First-principles data

When ScSbTe (I4/mmm, no. 139) is calculated with HSE06 (remark: doubtful: it includes the strain energy of another functional's geometry), the formation energy from the elements is -1.0 eV atom⁻¹.